DFT results

We ran optB88-vdW//r²SCAN+rVV10 on the reaction MoO2Cl2 → MoO2Cl* + Cl* on amorphous HfO2 with 6.7 F per nm² (1.19 nm² cell) (remark: not checked against measurements; one patch of a glass that a learned potential made; the slab has a lower form) and found that its reaction energy with the products still adsorbed, referenced to the separated reactants is -1.38 eV.